Computed values

MS0 predicts that CuSnS3 (space group P21/m) has a density of electronic states g(E) within roughly 0.2 eV on either side of the Fermi level of 0.293 states/eV per atom.
r2SCAN gives TiAl6 (space group C2/m) a calculated energy band gap of 0.0 eV.
r2SCAN predicts that Au<sub>5</sub>Cu<sub>5</sub>Sn<sub>2</sub> (space group P2, monoclinic) (at 2.5 GPa) has an average volume per atom of 16 Å³/atom.
MACE-MPA-0 (machine-learned potential) predicts that CuNb<sub>2</sub>TaW<sub>4</sub> (space group R-3m, rhombohedral) has a second-order elastic constant C<sub>44</sub> of 61.43 GPa, a ν (Hill average) of 0.375, a longitudinal wave speed c<sub>L</sub> in a polycrystal of 4.873 km/s, a polycrystalline transverse sound velocity of 2.177 km/s and an elastic Debye temperature θ<sub>D</sub> of 287.8 K.
r2SCAN predicts that CoNiSi4 (space group Pmmn) (-1.5% biaxial strain in the (100) plane) has a density of electronic states g(E) within roughly 0.4 eV on either side of the Fermi level of 0.175 states/eV per atom, a total energy per atom referenced to zero strain of 6.415 meV per atom and a direction-averaged in-plane stress σ<sub>ip</sub> (positive for tension) of -5.620 GPa.
r2SCAN predicts that CoNi<sub>4</sub>Sr (space group P-6m2, hexagonal) has a ρ of 7.360 g/cm³, a mean nearest-neighbour distance of 2.503 Å, an a-axis length of 5.088 Å, a unit-cell edge length c of 3.837 Å and an avg. NN distance at the Co site (6 neighbors) of 2.416 Å.
BEEF-vdW predicts that AsBiOS<sub>2</sub> (space group P4/nmm, tetragonal) (on the lattice of BiSbOS2) has a calculated energy band gap of 0.8 eV.
r2SCAN predicts that CHf<sub>2</sub>Tl MAX phase (+3% uniaxial strain along [0001]) has a mean strain normal to the load axis of -0.466 %.
PBEsol gives orthorhombic AgCNS (-2% uniaxial strain along [001]) a direction-averaged hole mass m<sub>h</sub> (harmonic mean) of 0.801 m0, a total energy per atom referenced to zero strain of 0.447 meV per atom and an applied uniaxial stress (σ > 0 for tension) of -0.289 GPa.
HSE06+BSE gives Ruddlesden-Popper strontium orthostannate (space group I4/mmm, tetragonal) (at 3 GPa) a refractive index at 589 nm including excitonic effects of 2.030.
PBEsol predicts that Ag<sub>2</sub>NiPd<sub>9</sub> (space group P4/mmm, tetragonal) (-2% biaxial strain in the (001) plane) (remark: doubtful: the k-mesh, or the interpolation on it, may be too coarse) has a maximum local spin moment of 0.774 Bohr magnetons.
optPBE-vdW gives AuSbSn (space group P4<sub>2</sub>22, tetragonal) (remark: doubtful) an energy relative to the ordered F-43m structure of 20.45 meV per atom.
WC gives MgNiPdSc (space group F-43m, cubic) an average volume per atom of 16 Å³/atom.
SCAN predicts that ordered Pt<sub>3</sub>In<sub>0.5</sub>Al<sub>0.5</sub> (space group P4/mmm, tetragonal) has an average volume per atom of 15 Å³/atom.
LDA predicts that HfZrMoTe6 (space group P3m1) has a density of electronic states g(E) within roughly 0.2 eV on either side of the Fermi level of 0.433 states/eV per atom.
rev-vdW-DF2 predicts that AsS<sub>3</sub>Sn (space group R-3, rhombohedral) has an electron effective mass of 0.44 m0.